With SCAN, we obtain for HfCoNiSi3 (R3m) (+1.5% biaxial strain in the (0001) plane) a density of states within about 0.2 eV of the Fermi level of 0.341 states/eV per atom. With TM, we obtain for AlGaCo (P4_2/mmc) (+1% uniaxial strain along [001]) a density of states within about 0.2 eV of the Fermi level of 0.509 states/eV per atom, an energy relative to the unstrained cell of 2.219 meV/atom and a uniaxial stress, positive in tension of 3.048 GPa. Calculations on Ga3AsTe3 (R3m) with MN15-L yield a density of states within about 0.2 eV of the Fermi level of 0.243 states/eV per atom. Calculations on BaSrNiSbO6 (F-43m) (-2% biaxial strain in the (001) plane) with PBEsol yield a density of states within about 0.2 eV of the Fermi level of 0.174 states/eV per atom, an energy relative to the unstrained cell of 10.28 meV/atom and a mean in-plane stress, positive in tension of -6.702 GPa.